r2SCAN run on Zr5Ge3Si (P63/mcm) finished: mean atoms-in-molecules (AIM) charge on Zr = 1.24 e, mean atoms-in-molecules (AIM) charge on Ge = -1.63 e, mean atoms-in-molecules (AIM) charge on Si = -1.31 e
r²SCAN+U run on Rb2Cu3RhF12 (R-3m) finished: mean atoms-in-molecules (AIM) charge on Rb = 0.94 e, mean atoms-in-molecules (AIM) charge on Cu = 1.46 e, mean atoms-in-molecules (AIM) charge on Rh = 2.00 e, mean atoms-in-molecules (AIM) charge on F = -0.69 e
r2SCAN run on Cu2Sc2O5 (Pna21) finished: mean atoms-in-molecules (AIM) charge on Cu = 1.13 e, mean atoms-in-molecules (AIM) charge on Sc = 2.12 e, mean atoms-in-molecules (AIM) charge on O = -1.30 e
r2SCAN run on Sr2CmRuO6 (P21/c) finished: mean atoms-in-molecules (AIM) charge on Sr = 1.62 e, Bader partial charge averaged over Cm sites = 2.08 e, mean atoms-in-molecules (AIM) charge on Ru = 2.10 e, mean atoms-in-molecules (AIM) charge on O = -1.24 e
r2SCAN run on LaBi2O4At (P4/mmm) finished: mean atoms-in-molecules (AIM) charge on La = 2.19 e, mean atoms-in-molecules (AIM) charge on Bi = 1.80 e, mean atoms-in-molecules (AIM) charge on O = -1.30 e, mean atoms-in-molecules (AIM) charge on At = -0.58 e
r2SCAN run on YIrAl4Si2 (P4/mmm) finished: mean atoms-in-molecules (AIM) charge on Y = 1.68 e, mean atoms-in-molecules (AIM) charge on Ir = -5.07 e, mean atoms-in-molecules (AIM) charge on Al = 1.90 e, mean atoms-in-molecules (AIM) charge on Si = -2.11 e
r²SCAN+U run on Mg3V4(PO4)6 (P-1) finished: mean atoms-in-molecules (AIM) charge on Mg = 1.78 e, mean atoms-in-molecules (AIM) charge on V = 2.04 e, mean atoms-in-molecules (AIM) charge on P = 3.89 e, mean atoms-in-molecules (AIM) charge on O = -1.54 e
r²SCAN+rVV10 run on Sr2PtP (P21/m) finished: mean atoms-in-molecules (AIM) charge on Sr = 1.33 e, mean atoms-in-molecules (AIM) charge on Pt = -1.45 e, mean atoms-in-molecules (AIM) charge on P = -1.21 e
r2SCAN run on Ca6AgGa5 (Cmmm) finished: mean atoms-in-molecules (AIM) charge on Ca = 1.31 e, mean atoms-in-molecules (AIM) charge on Ag = -1.24 e, mean atoms-in-molecules (AIM) charge on Ga = -1.32 e
r2SCAN run on ScVSi (P4/nmm) finished: mean atoms-in-molecules (AIM) charge on Sc = 1.48 e, mean atoms-in-molecules (AIM) charge on V = 0.54 e, mean atoms-in-molecules (AIM) charge on Si = -2.02 e
r²SCAN+rVV10 run on Sc5Te8 (C2/m) finished: mean atoms-in-molecules (AIM) charge on Sc = 1.67 e, mean atoms-in-molecules (AIM) charge on Te = -1.04 e
r²SCAN+U run on CoSb2O6 (P-31m) finished: mean atoms-in-molecules (AIM) charge on Co = 1.50 e, mean atoms-in-molecules (AIM) charge on Sb = 3.05 e, mean atoms-in-molecules (AIM) charge on O = -1.27 e